Simulation summary

clean monoclinic HfO$_{2}$(-111) surface, ligand transfer O* + SiF4 → O-SiF3* + F*, which hands F to a top Hf atom (originally bonded to 6 O), surface unit cell of 1.31 nm²
functional: r2SCAN+rVV10
remark: the saddle covers only a later part of the step
r(F-Hf) at the TS, bond formed: 2.00 Å
r(Si-O) at the TS, bond formed: 1.60 Å
interatomic Si-F distance in the activated complex (bond cleaved by the reaction): 2.28 Å
lower bound on the imaginary-mode wavenumber of the transition state: 130 cm^-1